{"compound": "NaLiTiMoO₆", "space_group": "R3, rhombohedral", "method": "revPBE", "conduction-band effective mass [mₑ]": 1.41}
{"compound": "tetradymite (Bi₂Te₂S)", "space_group": "R3̄m, rhombohedral", "system": "2D slab, 1 layer", "method": "DFT-LDA", "conduction-band effective mass [mₑ]": 0.09}